crystal	space group	system	method	anisotropic Eliashberg T$_c$ (r2SCAN, with any spin-orbit correction) [K]
Sc$_3$S$_4$	#139	-	anisotropic Eliashberg theory in r2SCAN	0.0
ScAlGe	#63	-	anisotropic Eliashberg theory in r2SCAN	0.1
Ba$_2$Mg	#139	-	anisotropic Eliashberg theory in r2SCAN	0.0
Li$_8$Ag	#139	spin-orbit: if heavy	anisotropic Eliashberg theory in r2SCAN	0.5
BaNb$_7$O$_9$	#123	-	anisotropic Eliashberg theory in r2SCAN	0.1
Y$_5$SiS$_4$	#87	-	anisotropic Eliashberg theory in r2SCAN	0.1
In$_3$Se$_4$	#166	-	anisotropic Eliashberg theory in r2SCAN	2.0
Sr8AgN4	R-3m	-	anisotropic Eliashberg theory in r2SCAN	0.0
La$_3$Al$_2$	#44	spin-orbit: if heavy	anisotropic Eliashberg theory in r2SCAN	1.2
La$_3$As$_2$Cl	#71	-	anisotropic Eliashberg theory in r2SCAN	0.0
copper disulfide	#58	-	anisotropic Eliashberg theory in r2SCAN	0.6
Cu$_7$Ag	#123	spin-orbit: if heavy	anisotropic Eliashberg theory in r2SCAN	0.0
Sr$_2$Zn$_5$Al$_5$	#47	-	anisotropic Eliashberg theory in r2SCAN	0.5
LaScSi$_3$	#63	-	anisotropic Eliashberg theory in r2SCAN	0.2
Pd$_3$Ge$_4$	#166	-	anisotropic Eliashberg theory in r2SCAN	5.8
La$_2$Zn$_{15}$Al$_2$	#166	-	anisotropic Eliashberg theory in r2SCAN	0.0
CaCu$_4$P$_2$	#14	spin-orbit: if heavy	anisotropic Eliashberg theory in r2SCAN	0.0
NdRu2B2	Fddd	-	anisotropic Eliashberg theory in r2SCAN	1.4
Ti$_2$AlB$_2$	#65	-	anisotropic Eliashberg theory in r2SCAN	0.0
YSc$_2$Pd$_3$	#123	-	anisotropic Eliashberg theory in r2SCAN	0.1
YZrB$_4$	#191	-	anisotropic Eliashberg theory in r2SCAN	0.0
ZrCu$_2$Al$_5$	#139	-	anisotropic Eliashberg theory in r2SCAN	0.0
Y$_2$Rh$_9$B$_6$	#191	-	anisotropic Eliashberg theory in r2SCAN	0.0
tetrapalladium sulfide	#114	-	anisotropic Eliashberg theory in r2SCAN	0.1
Y$_6$Ga$_2$N	#225	-	anisotropic Eliashberg theory in r2SCAN	1.0
V3N2	R-3c	-	anisotropic Eliashberg theory in r2SCAN	10.1
Ti4ZnGa5	P4/m	-	anisotropic Eliashberg theory in r2SCAN	0.0
TiCu$_5$	#189	spin-orbit: if heavy	anisotropic Eliashberg theory in r2SCAN	0.5
Ti$_2$Mo$_2$C$_3$	#12	-	anisotropic Eliashberg theory in r2SCAN	0.2
ordered Zr$_{0.25}$Ti$_{0.75}$As	#156	-	anisotropic Eliashberg theory in r2SCAN	0.0
B1 scandium monosulfide	-	spin-orbit: if heavy	anisotropic Eliashberg theory in r2SCAN	8.8
Sc$_2$RuIn	#123	-	anisotropic Eliashberg theory in r2SCAN	0.0